First-principles data

rev-vdW-DF2 run on bare Ru(0001), band of the in-plane vibration of H bonded to three Ru (2 modes per cell) at the reacting site after the step Et* → CH2=CH2* + H* (earlier: Et is adsorbed alone), 1.0 nm² cell (remark: not checked against measurements; the product may have lower forms) finished: IR intensity per cell with the field normal to the surface = 0.4 km/mol
GGA-PBEsol run on hydroxylated (101) face of α-cristobalite SiO2 with 4.9 OH nm⁻² present as single silanols, band of the Si-O stretch of OH bonded to Si (mixed with the bend of OH bonded to Si; motion of the slab's own bonds; 5 modes per cell) at the reacting site before the step O-H* + Hf(NEtMe)4 → O-Hf(NEtMe)3* + HNEtMe, simulation cell of 1.6 nm² (remark: not checked against measurements; rough, from few k-points) finished: I_IR per cell (in-plane, x + y) = 610 km/mol
r2SCAN+rVV10 run on NH2/H-terminated AlN(10-10) (one NH2 on each surface Al, one H on each surface N), band of the antisymmetric N-H stretch of weakly hydrogen-bonded NH2 bonded to Al and Mo (one mode per cell) at the reacting site after the step N-H* + MoO2Cl2 → N-MoO2Cl* + HCl, simulation cell of 0.9 nm² (remark: not checked against measurements; the product may have lower forms) finished: IR intensity per cell with the field normal to the surface = 1.0 km/mol
GGA-PBEsol run on hydroxyl-terminated monoclinic HfO2(-111) with 2.3 terminal and 2.3 bridged OH per nm², band of the O-H stretch of hydrogen-bonded OH bonded to two Hf (2 modes per cell) at the reacting site before the step O-H* + SiH3(NSi2H6) → O-SiH3* + disilazane, simulation cell of 1.3 nm² (remark: not checked against measurements) finished: IR intensity per cell with the field normal to the surface = 93 km/mol